Simulation summary

According to PET-OMat-S (machine-learned potential), hcp aluminium (remark: without LO-TO splitting) has a highest zone-center phonon of 286 cm-1. At the GGA-PBE level, BaCaTi2O6 (Amm2) (-0.5% biaxial strain in the (001) plane) shows a volume of 12.6 Å³/atom. According to GGA-PBEsol, wolframite-type scandium orthotantalate (biaxially strained by -3% in the (001) plane) has a lattice constant a of 4.653 Å, a lattice constant b of 5.500 Å, a lattice constant c of 5.223 Å, a density of 7.206 g/cm³, a mean distance to the nearest neighbour of 1.941 Å and a shortest distance from Sc to its first shell of neighbours of 2.047 Å. According to GGA-PBEsol, rhombohedral Hf3Ge3N8 (R3) has a lattice constant a of 10.01 Å, a lattice constant c of 6.443 Å, a density of 7.707 g/cm³ and a mean distance to the nearest neighbour of 1.902 Å.